DFT results

r2SCAN+rVV10 predicts that tetraisopropoxohafnium adsorbed on a full inhibitor layer of bis(dimethylamino)dimethylsilane (bound by SiMe2(NMe2)2 + H* → SiC4H12N* + C2H7N; 1.7 per nm²), less one molecule per cell, on amorphous HfO2 with 6.7 OH per nm² (1.19 nm² cell) (remark: not checked against measurements; crowded by its periodic images; includes a rearrangement of the surface; one patch of a glass that a learned potential made) has a molecular E_ads, negative for exothermic adsorption of -1.83 eV. rev-vdW-DF2//r2SCAN+rVV10 predicts that the reaction MoCl5 → MoCl4* + Cl* at a full inhibitor layer of benzaldehyde (bound by benzaldehyde → benzaldehyde*; 2.2 per nm²), less one molecule per cell, on TiN(100) (clean surface) (1.78 nm² supercell) (remark: not checked against measurements; its electronic state is in doubt; other bonds change too; the inhibitors move aside, over an unknown barrier) has a reaction energy to the adsorbed products, relative to the separated reactants of -5.04 eV.